Computed values

## clean Ru(0001) surface, Br atom (bonded to 3 Ru of the surface) of adsorbed atomic Br, adsorbed at a surface density of 0.99 × 10¹⁴ per cm²
RPBE ΔSCF on r²SCAN+rVV10 geometries results
Br 3d5/2 XPS peak position on a Fermi-referenced binding-energy scale calibrated with one measured line: 69.40 eV